Computed values

We ran r²SCAN on MoSi2-type Hf2Cu (1 1 6) and found that its γ_surf is 2.17 J m-2.